With GGA-PBEsol, we obtain for the (11-20) surface of PdInSn2 (P-3m1) (4.5 Å film) a γ$_{surf}$ of 0.74 J/m².